First-principles data

| Compound | Case | Method | Remark | Result |
|---|---|---|---|---|
| gas-phase reaction SbH2(NHMe) → SbH3 + HN=CH2 | - | CCSD(T)//PBE0-D3(BJ) | not checked against measurements | reaction enthalpy change, ΔH_rxn (298 K) 81.9 kJ/mol |
| bimolecular gas-phase exchange Ga(CH3)3 + Zn(C2H5)2 → Ga(C2H5)(CH3)2 + Zn(C2H5)(CH3) | - | PBE0-D3(BJ)//ωB97X-D3(BJ) | not checked against measurements | enthalpy change from reactants to products at 298 K -5.9 kJ/mol |
| gas-phase reaction CH2CHNH2 → CH2CH + NH2 | - | ωB97M(2)//PBE0-D3(BJ) | not checked against measurements | molar enthalpy of reaction at 298 K 435.3 kJ/mol |
| the gas-phase reaction Al(C2H5)2I → AlH(C2H5)I + C2H4 | - | ωB97M-V//PBE0-D3(BJ) | this method missed its lab check | molar enthalpy of reaction at 298 K 126.6 kJ/mol |
| gas-phase oxidative addition Ir(MeCp) + HI → IrH(MeCp)I | - | PBE0-D3(BJ)//ωB97X-D3(BJ) | the same calculation in ωB97M-V missed its lab check on transition metals' reaction enthalpies; strong spin-orbit coupling is left out | enthalpy change from reactants to products at 298 K -386.1 kJ/mol |
| gas-phase reaction SiClI3 → SiClI2 + I | - | rev-vdW-DF2//PBE0-D3(BJ) | - | molar enthalpy of reaction at 298 K 259.5 kJ/mol |
| gas-phase reaction WO2I2 → WO2I + I | - | r2SCAN+rVV10//PBE0-D3(BJ) | not checked against measurements | molar enthalpy of reaction at 298 K 318.6 kJ/mol |
| gas-phase reaction GeF4 + H2O → GeF3(OH) + HF | - | ωB97M-V//PBE0-D3(BJ) | not checked against measurements | reaction enthalpy change, ΔH_rxn (298 K) 12.0 kJ/mol; ΔGr at 298 K and 1 bar 6 kJ/mol; ΔGr at 500 K and 1 bar 3 kJ/mol; ΔGr at 700 K and 1 bar -1 kJ/mol |
| the gas-phase reaction SnCl2 + HF → SnFCl + HCl | - | PBE0-D3(BJ) | not checked against measurements | reaction enthalpy change, ΔH_rxn (298 K) 26.8 kJ/mol; ΔS_rxn at 298 K and 1 bar 8 J/(mol K) |
| gas-phase reaction BH3 + H2S → BH2(SH) + H2 | - | CCSD(T)//PBE0-D3(BJ) | not checked against measurements | reaction enthalpy change, ΔH_rxn (298 K) -87.5 kJ/mol |
| the gas-phase reaction TiBr4 + H2O → TiBr3(OH) + HBr | - | ωB97M(2)//PBE0-D3(BJ) | not checked against measurements | reaction enthalpy change, ΔH_rxn (298 K) 22.7 kJ/mol |
| the gas-phase reaction Se(NiPr2)2 → Se(NHiPr)(NiPr2) + propene | - | PBE0-D3(BJ) | not checked against measurements | reaction enthalpy change, ΔH_rxn (298 K) 66.3 kJ/mol; ΔS_rxn at 298 K and 1 bar 193 J/(mol K) |
| gas-phase reaction Al(CH3CH2CH2CH2)(CH3)2 → Al(C2H5)(CH3)2 + C2H4 | - | RPBE//PBE0-D3(BJ) | not checked against measurements | molar enthalpy of reaction at 298 K 64.2 kJ/mol |
| bimolecular gas-phase exchange TaBr5 + SiCl4 → TaBr4Cl + SiBrCl3 | - | r2SCAN-D4//ωB97X-D3(BJ) | not checked against measurements | enthalpy change from reactants to products at 298 K 3.4 kJ/mol |
| gas-phase reaction MoCp2 + Si(NH2)4 → MoH(NHSi(NH2)3)Cp2 | second reactant: a molecular model of an amino group; surface modeled: silicon nitride | PBE0-D3(BJ)//ωB97X-D3(BJ) | not checked against measurements | enthalpy change from reactants to products at 298 K -54.1 kJ/mol |
| gas-phase reaction MoO2Br2 + SiCl(OSiH3)3 → MoO2BrCl + SiBr(OSiH3)3 | second reactant: a molecular model of a chloride; surface modeled: silica | r2SCAN-D4//ωB97X-D3(BJ) | not checked against measurements | enthalpy change from reactants to products at 298 K 11.6 kJ/mol |
| gas-phase reaction GaCl2(OiPr) → GaCl2(OH) + propene | - | ωB97M-V//PBE0-D3(BJ) | not checked against measurements | reaction enthalpy change, ΔH_rxn (298 K) 60.8 kJ/mol; ΔGr at 298 K and 1 bar 8 kJ/mol; ΔGr at 500 K and 1 bar -30 kJ/mol; ΔGr at 700 K and 1 bar -68 kJ/mol |
| gas-phase reaction CH2CHCHO → CH2CH + HCO | - | CCSD(T)//PBE0-D3(BJ) | not checked against measurements | molar enthalpy of reaction at 298 K 400.4 kJ/mol |
| gas-phase reaction Al(CH3)BrCl → Al(CH3)Br + Cl | - | r2SCAN-D4//PBE0-D3(BJ) | not checked against measurements | molar enthalpy of reaction at 298 K 485.5 kJ/mol |
| gas-phase reaction cyclo[C(CH3)(SiI3)CHCHCHCH] → cyclo[CHCHCHCHCI(CH3)] + SiI2 | - | optB88-vdW//PBE0-D3(BJ) | not checked against measurements | molar enthalpy of reaction at 298 K 238.8 kJ/mol |
| abstraction reaction Al(C2H5)3 + CH3 → Al(C2H4)(C2H5)2 + CH4 in the gas phase | - | CCSD(T)//ωB97X-D3(BJ) | - | enthalpy change from reactants to products at 298 K -74.1 kJ/mol |
| gas-phase reaction cyclo[CH2CH2CH2CHCH] → cyclo[CH2CHCH2CHCH] + H | - | CCSD(T)//PBE0-D3(BJ) | not checked against measurements | molar enthalpy of reaction at 298 K 404.1 kJ/mol |
| gas-phase reaction Al(CH3O)Cl2 → AlCl2 + CH3O | - | CCSD(T)//PBE0-D3(BJ) | not checked against measurements | molar enthalpy of reaction at 298 K 476.7 kJ/mol |
| gas-phase reaction MoO2I → MoO2 + I | - | r2SCAN+rVV10//PBE0-D3(BJ) | not checked against measurements | molar enthalpy of reaction at 298 K 317.0 kJ/mol |
| bimolecular gas-phase insertion step SiF2 + GeCl4 → GeCl3SiClF2 | - | ωB97M-V//ωB97X-D3(BJ) | - | enthalpy change from reactants to products at 298 K -162.1 kJ/mol; Gibbs free energy of reaction at 100 °C and 1 bar -105.5 kJ/mol; Gibbs free energy of reaction at 200 °C and 1 bar -89.4 kJ/mol; Gibbs free energy of reaction at 300 °C and 1 bar -73.2 kJ/mol; Gibbs free energy of reaction at 400 °C and 1 bar -57.1 kJ/mol |
| gas-phase reaction BCl2(NiPr2) → BCl2(NHiPr) + propene | - | CCSD(T)//PBE0-D3(BJ) | not checked against measurements | reaction enthalpy change, ΔH_rxn (298 K) 56.9 kJ/mol |
| the gas-phase reaction SiMe3Cl + H2O → SiMe2Cl(OH) + CH4 | - | PBE0-D3(BJ) | - | reaction enthalpy change, ΔH_rxn (298 K) -96.9 kJ/mol; ΔS_rxn at 298 K and 1 bar 5 J/(mol K) |
| gas-phase reaction ZrCl4 → ZrCl3 + Cl | - | ωB97M-V//PBE0-D3(BJ) | not checked against measurements | molar enthalpy of reaction at 298 K 473.1 kJ/mol |
| gas-phase reaction MoCpMe(CO)3 + NH3 → MoCp(NH2)(CO)3 + CH4 | - | PBE0-D3(BJ) | not checked against measurements | reaction enthalpy change, ΔH_rxn (298 K) -3.3 kJ/mol; ΔS_rxn at 298 K and 1 bar -7 J/(mol K) |
| bimolecular gas-phase exchange HfF4 + Al(C2H5)3 → Hf(C2H5)F3 + Al(C2H5)2F | - | CCSD(T)//ωB97X-D3(BJ) | not checked against measurements | enthalpy change from reactants to products at 298 K 9.2 kJ/mol |
| reaction of SiBr4 with SiH4 to form SiH3SiBr3 and HBr in the gas phase | - | PBE0-D3(BJ)//ωB97X-D3(BJ) | not checked against measurements | enthalpy change from reactants to products at 298 K 63.8 kJ/mol |
| gas-phase reaction SbH2Br → SbH + HBr | - | PBE0-D3(BJ) | not checked against measurements | reaction enthalpy change, ΔH_rxn (298 K) 166.5 kJ/mol; ΔS_rxn at 298 K and 1 bar 120 J/(mol K) |